Task: estimate the rev-vdW-DF2 result for the reaction RuCp(CO)* → Ru(CO)* + (Cp)* on Ru(0001) (remark: this method missed its lab check; close to its periodic image, so may depend on the cell's size; DFT didn't follow the whole path).
Answer: ETS − EIS, with the adsorbed reactant as initial state 0.68 eV

Q: What does optB88-vdW//rev-vdW-DF2 give for the H-transfer step from adsorbed SiH2CH3 to the Mo(110) surface, SiH2CH3* → SiHCH3* + H* (remark: the same calculation in rev-vdW-DF2 missed its lab check)?
A: The ETS − EIS, with the adsorbed reactant as initial state is 0.08 eV.

Task: estimate the rev-vdW-DF2 result for the reaction Rh(Cp)* → Rh* + (Cp)* on Rh(211) (remark: this method missed its lab check).
Answer: ETS − EIS, with the adsorbed reactant as initial state 0.44 eV

Q: What does rev-vdW-DF2 give for the decomposition of adsorbed Ti(CH3CH(CH3)O)(NH3) to adsorbed Ti(NH3) and CH3CH(CH3)O species on the N/Ti-terminated (100) surface of TiN (remark: this method missed its lab check; the top lies below the separated reactants or products)?
A: The ETS − EIS, with the adsorbed reactant as initial state is 1.08 eV.

Task: estimate the rev-vdW-DF2 result for the elementary step *NH → *H + *N on Ir(111) (remark: this method missed its lab check).
Answer: ETS − EIS, with the adsorbed reactant as initial state 1.19 eV

Task: estimate the optB88-vdW//rev-vdW-DF2 result for the reaction CHNH* → CNH* + H* on Ni/Si-terminated NiSi(010) (axes b < a < c) (remark: the same calculation in rev-vdW-DF2 missed its lab check).
Answer: ETS − EIS, with the adsorbed reactant as initial state 1.37 eV

Task: estimate the rev-vdW-DF2 result for dissociation of adsorbed SiClI2 into SiI2* and Cl* on Si-terminated t-MoSi2(112) (tetragonal) (remark: this method missed its lab check; the saddle is mainly another motion than the bond's breaking).
Answer: ETS − EIS, with the adsorbed reactant as initial state 0.20 eV

Task: estimate the rev-vdW-DF2 result for SiClF2* decomposition to SiClF* + F* on the Si termination of C49-TiSi2(021) in the a < c < b cell setting (remark: this method missed its lab check).
Answer: ETS − EIS, with the adsorbed reactant as initial state 0.64 eV

Task: estimate the r²SCAN+rVV10//rev-vdW-DF2 result for the formation of SiClOC(CH3)(CHC(CH3)(O))* and Cl* from SiCl2OC(CH3)(CHC(CH3)(O))* on MnP-structured RhSi(011) terminated by Si atoms (axes chosen so that b < a < c) (remark: the same calculation in rev-vdW-DF2 missed its lab check).
Answer: ETS − EIS, with the adsorbed reactant as initial state 0.28 eV

Q: What does RPBE//rev-vdW-DF2 give for the reaction Co(iPr-amd)2* → Co(iPr-amd)* + iPr-amd* on Si-terminated CoSi2(111) (iPr-amd: N,N'-diisopropylacetamidinate) (remark: may be bound too weakly, as this method favours another spin; the barrier may be far too high, as the path may not begin at the reactant's lowest pose; DFT didn't follow the whole path; the reactant is unbound in this method, so this means little)?
A: The ETS − EIS, with the adsorbed reactant as initial state is 0.57 eV.

Task: estimate the rev-vdW-DF2 result for Si(CH3)3* → Si(CH3)2* + CH3* on Cu(111) (remark: this method missed its lab check; only an estimate, as no saddle converged).
Answer: ETS − EIS, with the adsorbed reactant as initial state 1.09 eV

Q: What does RPBE//rev-vdW-DF2 give for Mo(NH)Cl3* decomposition to Mo(NH)Cl2* + Cl* over Mo/N-terminated β-Mo2N(001) (remark: the program warned about an electronic state)?
A: The ETS − EIS, with the adsorbed reactant as initial state is 0.46 eV.